With rev-vdW-DF2, we obtain for the (10-10) surface of V2GaC (P63/mmc) (12.6 Å film) a work function of 4.12 eV.
With DFT-HSE06, we obtain for Cl incorporated on the B sublattice in CrB-type BTa (7.14% Cl) an electronic DOS in a window of about ±0.4 eV centered on the Fermi energy of 0.235 states/eV per atom.
With DFT-r2SCAN, we obtain for HfNi11P (C2/m, #12) a lattice parameter along the a axis of 4.560 Å, a b of 11.34 Å and a lattice parameter c of 5.979 Å.
With DFT-PBEsol, we obtain for Au2CaGeS4 (I222, #23) a computed band-gap energy of 0.88 eV.